Na2TiOS2 (P21/c, No. 14), holes in the valence band by HSE06 + SOC → Seebeck coefficient at 300 K and a carrier concentration of 1e+18 cm⁻³ 678 μV K⁻¹, Seebeck coefficient at 300 K and a carrier concentration of 1e+19 cm⁻³ 480 μV K⁻¹, Seebeck coefficient at 300 K and a carrier concentration of 1e+20 cm⁻³ 288 μV K⁻¹, Seebeck coefficient at 300 K and a carrier concentration of 1e+21 cm⁻³ 122 μV K⁻¹
CrTeS (F-43m), at 600 K by r2SCAN → phonon frequency below which 50% of the heat is carried 27 cm^-1, phonon frequency below which 90% of the heat is carried 80 cm^-1
ScSe3 (Cmcm, No. 63) by r²SCAN+rVV10 → average on-site force constant of Sc 94 N/m, average on-site force constant of Se 94 N/m
CaLuO(BO3) (Pnma) by r2SCAN → centroid of the Ca-projected phonon DOS 232 cm^-1, centroid of the Lu-projected phonon DOS 137 cm^-1, centroid of the B-projected phonon DOS 889 cm^-1, centroid of the O-projected phonon DOS 467 cm^-1